Calculated properties

AlN(10-10) with one NH2 on each surface Al atom and one H on each surface N atom, C atom (in C6H18N3Sn; bonded to 3 H and N; one of 6 alike) of the adsorbed product of the step N-H* + Sn(NMe2)4 → N-Sn(NMe2)3* + HNMe2, coverage 1.08 × 10¹⁴ cm⁻² by r2SCAN on r2SCAN+rVV10 geometries (remark: the product may have lower forms) -> Bader charge on C in the ground state 0.33 e, QTAIM charge of C in the presence of the core hole, including the hole's charge -0.78 e, ΔN_Bader of the adsorbate (core-hole state minus ground state, overestimates charge transfer) 0.15, peak-to-peak variation of the initial-state carbon 1s shift among like atoms 0.51 eV
clean (-111)-oriented monoclinic HfO2 surface, F atom (in F4W; bonded to W, and to Hf of the surface; F-W 2.02 Å, F-surface Hf 2.17 Å) of the adsorbed product of the step WF5* → WF4* + F* (earlier: WF6 dissociates at its bond to F), coverage 0.76 × 10¹⁴ cm⁻² by r2SCAN ΔSCF on r2SCAN+rVV10 geometries (remark: not checked against measurements; the product may have lower forms) -> F 1s BE shift (reference: F attached to W in WF6 vapor) -2.51 eV, initial-state term of ΔE_B(F 1s) relative to F attached to W in WF6 gas -1.37 eV, F 1s BE shift due to final-state effects, referenced to F bound to W in WF6 vapor -1.14 eV
hexagonal Ti2AlC [P63/mmc, hexagonal], point defect La_Al by PBEsol on r2SCAN geometries (remark: not checked against measurements) -> solution energy of La relative to bulk La and bulk Al 1.79 eV
non-crystalline Ga-Zn oxide of metal composition Ga:Zn = 1:5, O atom (neighbours Ga at 1.79 Å (which has 4 O), Ga at 1.83 Å (4 O), Zn at 2.12 Å (5 O)), quenched sample no. 5, free of defects, convolved with a 1 eV broadening function, energies calibrated on the observed peak of ZnO by r2SCAN with a full core hole (remark: such values missed their lab check; a learned potential made the glass) -> O K-edge XANES onset energy at σ = 0.25 Mb 532.23 eV, O K-edge XAS centroid (528–548 eV) 538.93 eV, location of the 1st of 3 maxima in the O K-edge absorption cross-section 534.5 eV, energy of the 2nd of 3 maxima in the oxygen K-edge X-ray absorption spectrum 538.0 eV, O K-edge XAS peak energy E_peak (3rd of 3) 546.1 eV
gas-phase ligand exchange Al(CH3CH(CH3)O)(CH3)2 + SiCl(CH3)3 → Al(CH3)2Cl + Si(CH3)3(OCH(CH3)2) by ωB97X-D3(BJ) -> interatomic distance R(Al-Cl) of the newly created bond in the first product 2.11 angstrom, MBO of the newly formed Al–Cl bond in product 1 1.14, q_Hirshfeld(Al) in product 1 0.58 e, new Si–O bond length in the second product 1.66 angstrom, MBO of the newly formed Si–O bond in product 2 1.13, q_Hirshfeld(Si) in product 2 0.43 e
the reaction RhF3* → RhF2* + F* on Al/Rh-terminated RhAl(110) precovered with 3.0 Cl per nm², 1.01 nm² cell by RPBE//rev-vdW-DF2 (remark: the saddle has no imaginary mode on a rigid slab; the saddle is mainly another motion than the bond's breaking; further bonds break past the saddle) -> energy barrier for the surface reaction from the adsorbed initial state 0.25 eV, activation energy of the reverse reaction from the separately adsorbed products 0.67 eV
Mn on the Si site at the Σ3 (112)[1-10] symmetric tilt GB in CaF₂-type CoSi2, solute coverage 0.96 atoms/nm² by LDA + Landauer transport (remark: the same calculation in r2SCAN missed its lab check on pure metals' clean boundaries; what a magnetic solute adds depends strongly on the functional; may not be converged) -> spin-up channel area-specific resistance 3.23 fΩ m², spin-down resistance-area product 3.61 fΩ m²
gaseous WS3, name: tungsten trisulfide by G0W0@ωB97X-D3(BJ)//ωB97X-D3(BJ) (remark: not checked against measurements) -> electron binding energy of occupied level 1, numbered downward from the highest with degenerate levels taken together 8.9 eV, electron binding energy of occupied level 2, numbered downward from the highest with degenerate levels taken together 9.9 eV, electron binding energy of occupied level 3, numbered downward from the highest with degenerate levels taken together 11.0 eV, electron binding energy of occupied level 4, numbered downward from the highest with degenerate levels taken together 11.6 eV, electron binding energy of occupied level 5, numbered downward from the highest with degenerate levels taken together 12.1 eV, electron binding energy of occupied level 6, numbered downward from the highest with degenerate levels taken together 12.1 eV
C adatom on free-standing monolayer 2H-MoTe2 by dielectric-dependent range-separated hybrid r2SCAN (remark: the same atoms are lower as another defect; a charge is only barely stable; such values missed their lab check) -> (2+/+) thermodynamic transition level above the valence band edge 0.12 eV, (2+/+) thermodynamic transition level below the conduction band edge 1.78 eV, (+2/+1) charge transition level relative to the vacuum level -5.27 eV
pristine (10-10) facet of β-phase Si3N4, Cl atom (bonded to Si of the surface) of reacted BCl3 (split into BCl2 (on N) and Cl (on Si)), coverage 0.76 × 10¹⁴ cm⁻² by r2SCAN ΔSCF on r2SCAN+rVV10 geometries (remark: its lab check passed, but had no case like this; other products may be lower) -> E_B(Cl 2p3/2) (adsorbate-free surface E_vac = 0, calibrated to one experimental line) 205.29 eV
interstitial B near the interface of HfO2/SiO2 on Si(001) (model 2), 0.0 Å into the amorphous SiO2 from interface 3, the second interface of SiO2 with HfO2, bonded to 2 O at charge +3, bonded to 2 Hf + 1 O at charge -1 by hybrid DFT (HSE06) (remark: one site in one model; one charge is only metastable; includes a wider rearrangement of the stack; the defect moves or rebonds away from this site; not converged with the cell's size; its depth differs with its charge; this method missed its lab check) -> energy of the +3/+1 charge transition level above the valence-band maximum of silicon -0.81 eV, (+3/+1) charge transition level below the CBM of Si 1.94 eV, ε(+3/+1) − E_VBM, a-HfO2 1.94 eV, E_c − E(+3/+1), amorphous HfO2 3.62 eV, ε(+3/+1) − E_VBM, a-SiO2 2.77 eV, E_c − E(+3/+1), amorphous SiO2 4.70 eV
Pd2Al3 [P-3m1], C at a vacancy of Pd near Pd on Al's site, replacing one 2d Al atom by RPBE + defect scattering theory (remark: not checked against measurements; less reliable, as a host atom has left its site) -> average residual resistivity per at.% over crystal directions, dilute limit 39.9 μΩ cm per at.%